Task: estimate the r²SCAN+rVV10 result for a freestanding (001)-oriented monoclinic ZrO2 (P21/c) thin film with a thickness of 8 cation layers (O → 2 F substitution, 2 per 27 Å² on each side) (remark: the same calculation in HSE06 missed its lab check; the k-mesh can miss a band edge).
Answer: ionisation energy from the bulk band edge (mean of both faces) 9.34 eV

Q: What does r²SCAN+rVV10 give for a free-standing (100) film of 3 cation layers cut from body-centred tetragonal (P42/mnm) ZnO (clean slab, indexed to a 5.5 × 5.5 × 3.3 Å bulk cell) (remark: not checked against measurements; the k-mesh can miss a band edge)?
A: The ionization energy averaged over both surfaces is 5.74 eV, the electron affinity averaged over both surfaces is 4.23 eV and the calculated bandgap (counting any surface states) is 1.51 eV.

Q: What does r²SCAN+rVV10 give for a free-standing (011) film of 8 cation layers cut from polar orthorhombic (Pca21) HfO2 (polar axis c, with 1 HCl taken up on each face per 37 Å² cell) (remark: the same calculation in HSE06 missed its lab check; it may have no barrier to the lower form; sensitive to the arrangement of H; only metastable; the k-mesh can miss a band edge)?
A: The IP (bulk VBM, P⁺ surface) is 7.21 eV and the ionization energy from the bulk VBM at the negative polar surface is 9.53 eV.

Q: What does r²SCAN+rVV10 give for a suspended 4-cation-layer-thick TiO2 membrane cut parallel to the (101) plane of anatase (I41/amd) (clean slab) (remark: the same calculation in HSE06 missed its lab check; the k-mesh can miss a band edge)?
A: The ionisation energy from the bulk band edge (mean of both faces) is 7.74 eV.

Q: What does r²SCAN+rVV10 give for an unsupported 6-cation-layer HfO2 (101) slab cleaved from the tetragonal P42/nmc phase (indexed using lattice constants 3.6 × 3.6 × 5.2 Å, uncoated, 1 V_O and 2 Hf-site Gd per lateral cell of 45 Å², dopants confined to the outermost cation plane) (remark: not checked against measurements; the doped film is only metastable; the k-mesh can miss a band edge; 4f levels left out)?
A: The vacuum level on the side nearer the dopants minus the valence band edge energy is 6.93 eV, the IE (face away from the dopants) is 7.08 eV, the electron affinity of the surface near the dopants is 2.44 eV, the E_vac − E_CBM at the far surface is 2.58 eV and the calculated bandgap (counting any surface states) is 4.50 eV.

Task: estimate the r²SCAN+rVV10 result for a freestanding (111)-oriented monoclinic Hf0.5Zr0.5O2 (P21/c) thin film with a thickness of 8 cation layers (ordering: alternating Hf/Zr planes, surface substitution: O → 2 F, substitutions per face per cell: 4, cell area: 49 Å²) (remark: not checked against measurements; the k-mesh can miss a band edge).
Answer: higher of the two faces' vacuum levels minus the valence band edge energy 9.90 eV, ionisation potential referenced to the lower of the two faces' vacuum levels 9.88 eV, χ (face with higher E_vac) 5.57 eV, electron affinity (EA) on the lower-vacuum-level side 5.55 eV and calculated bandgap (counting any surface states) 4.33 eV

Task: estimate the r²SCAN+rVV10 result for a freestanding (210)-oriented film of rocksalt MgO (Fm-3m, 16 cation layers thick) (double-sided adsorption, 4 H2O per side per (2×1) cell of 39 Å²) (remark: not checked against measurements; sensitive to the arrangement of H; the k-mesh can miss a band edge).
Answer: ionization energy averaged over both surfaces 4.14 eV, electron affinity averaged over both surfaces 0.66 eV and calculated bandgap (counting any surface states) 3.49 eV